Simulation summary

Q: What does r²SCAN give for Hf4Si3AsTe4 in P2_1/m?
A: The shear modulus is 30 GPa and the Young's modulus is 72 GPa.

Task: estimate the r²SCAN result for GeMoO4 in Cmmm.
Answer: shear modulus 115 GPa and Young's modulus 301 GPa

Q: What does linear response in r2SCAN give for Sc5ZrN4 in C2/m?
A: The electron-phonon coupling λ is 0.24.

Q: What does r²SCAN give for the (023) face of BaPd3Sb4 in Cmcm?
A: The work function is 3.99 eV.

Task: estimate the r²SCAN result for the (31-42) face of Co3RhSn3Ge3Te6 in R-3 (no spin).
Answer: surface energy 0.85 J/m²

Q: What does r²SCAN give for Ti2NbZnB4 in P-6m2?
A: The net moment is 0.00 μB per atom.

Task: estimate the strained cells' stresses (r2SCAN+U) result for orthorhombic SnWO4 (temperature: 900, bands: hse06, carriers: electrons, doping: 19).
Answer: longitudinal modulus, as AMSET was given it 144 GPa

Q: What does r²SCAN give for MgBeBN in P-3m1?
A: The bulk modulus is 174 GPa.